Q: What does detailed balance with unit sticking on r²SCAN+rVV10//rev-vdW-DF2 give for Si2H6 on Si-terminated NiSi2(111) (remark: the same calculation in rev-vdW-DF2 missed its lab check on binding energies)?
A: The base-10 logarithm of the desorption rate constant in s⁻¹ at 200 °C is 11.9, the base-10 logarithm of the desorption rate constant in s⁻¹ at 300 °C is 12.4 and the base-10 logarithm of the desorption rate constant in s⁻¹ at 400 °C is 12.7.

Task: estimate the r²SCAN result for Hf0.5Zr0.5O2 in the tetragonal P42/nmc structure with Ga replacing 3.12% of the cations and F replacing 1.56% of the anions (relaxed lattice parameters and positions (zero stress), one Zr16Hf15GaO63F SQS, no configurational averaging) (remark: not checked against measurements; the tetragonal cell has distorted in this method).
Answer: smallest pseudocubic lattice constant 5.079 Å, pseudocubic lattice parameter bpc, with apc ≤ bpc ≤ cpc 5.096 Å and pseudocubic long-axis length 5.239 Å

Task: estimate the r²SCAN result for vanadium in an interstitial position in diamond cubic Si (N↑ − N↓ equivalent to 4 μB at q = +1 and 5 μB at q = 0) (remark: the spin is unsure; this level is far from its measurements; such energies were too low in their lab check).
Answer: vertical luminescence energy for conduction-band electron capture, initial defect charge +1 0.19 eV, optical ionization energy (vertical) for electron detrapping from charge 0 0.23 eV, vertical emission energy for radiative hole capture at charge state 0 0.54 eV and vertical absorption energy for exciting a valence band electron to the defect at charge +1 0.59 eV

Q: What does r²SCAN-D4//ωB97X-D3(BJ) give for the gas-phase dissociative electron attachment e⁻ + SeO2(OH) → SeO(OH)⁻ + O (remark: not checked against measurements)?
A: The thermochemical onset at 0 K is 1.50 eV.

Task: estimate the HSE06-D3(BJ)//r²SCAN+rVV10 result for the etch step *Hf + *OH + HF(g) → *Hf-F + H2O(g) (HF turning OH into H2O; once the site has reacted with 1 HF) on m-HfO2(001), clean surface (cell area 1.06 nm²) (remark: not checked against measurements; a better way to the gas may need less; a lower path may exist; the surface is metastable, as it has a lower form).
Answer: effective barrier including desorption, defined as the largest rise from any state to a later state 1.88 eV

Q: What does r²SCAN+rVV10 give for α-cristobalite SiO2(101) with 4.9 single silanols per nm², after replacing 2.5 OH per nm² by Cl (1.63 nm² cell)?
A: The highest occupied state of the slab relative to the vacuum level is -8.47 eV and the conduction band minimum of the slab relative to vacuum is -1.75 eV.

Task: estimate the RPBE ΔSCF on r²SCAN+rVV10 geometries result for a C atom (bonded to H, 2 C and Co; one of 5 alike) of intact adsorbed CoCp(CO)2 on Ru(0001) slab with an ordered (2×2) overlayer of O adatoms in threefold hcp positions (¼ monolayer) (adsorbed at an areal density of 0.99/nm²) (remark: not checked against measurements).
Answer: core-level C 1s binding-energy shift (relative to C bonded to H, 2 C and Co in gaseous CoCp(CO)2, after adding the adsorbate-free surface's work function) -1.22 eV

Task: estimate the HSE06 result for Li on Al's site in alpha-Al2O3 (R-3c) (remark: the host's gap may be too narrow).
Answer: transition level ε(+1/0) measured from the VBM 0.63 eV, transition level ε(+1/0) measured down from the CBM 7.48 eV, transition level ε(0/−1) measured from the VBM 1.06 eV, transition level ε(0/−1) measured down from the CBM 7.05 eV, transition level ε(−1/−2) measured from the VBM 1.45 eV and transition level ε(−1/−2) measured down from the CBM 6.66 eV

Task: estimate the GGA-PBEsol result for polar orthorhombic Hf0.5Zr0.5O2 (space group 29) with cation-site Gd at 12.5% and compensating O vacancies on 3.12% of the O sublattice (biaxially strained (-2%) (001) film, one Hf14Zr14Gd4O62 special quasi-random supercell, monodomain state, direction 1 the long axis and direction 3 the polar axis, with P measured from fluorite) (remark: not checked against measurements).
Answer: second-order elastic constant C44 70 GPa, second-order elastic constant C55 70 GPa and second-order elastic constant C66 103 GPa

Task: estimate the HSE06-D3(BJ)//r²SCAN+rVV10 result for a neutral Be atom on Al's site in clean AlN(10-10) (1.23 nm² cell) (remark: r2SCAN+rVV10 missed its lab check; a carrier lies partly on the slab's underside; includes a rearrangement of the surface; may include the trapping of the dopant's carrier).
Answer: 6th-to-2nd-layer segregation energy, negative when segregation is favoured -0.82 eV and energy change on moving the atom from the sixth to the fourth layer -0.62 eV

Task: estimate the PBEsol on r²SCAN geometries result for Ti substituting for Rh at the unstable stacking fault for 1/6[11-2] slip on (111) in Rh (Fm-3m, cubic) (remark: not checked against measurements).
Answer: segregation energy at the site closest to the fault plane (negative = bound) 0.000 eV and minimum segregation energy among sites near the fault, negative if attractive -0.128 eV

Q: What does r²SCAN give for polar orthorhombic (Pca2_1) HfO2, Si on 3.12% of cation sites, uncompensated O vacancies on 3.12% of O sites (zero external stress, single Hf31SiO62 SQS cell, concerted ferroelectric switching via tetragonal geometry) (remark: the same calculation in r2SCAN+rVV10 missed its lab check; the tetragonal structure is distorted; real films switch at far lower fields)?
A: The ideal coercive field from the steepest point of the switching energy profile, forward is 16.3 MV/cm and the intrinsic coercive field for backward switching, from the steepest slope of the energy path is 13.7 MV/cm.